Computed values

[r²SCAN] Al₂GdO₆Y (No. 11): calculated smallest direct gap = 5.02 eV
[HSE] CdI2-type I₂Mg (No. 164): calculated smallest direct gap = 4.74 eV
[HSE] Tl2SrTa2O7 (C2/m): calculated smallest direct gap = 3.66 eV
[r2SCAN+U] LiNi2AlO4 (Cmmm): calculated smallest direct gap = 4.07 eV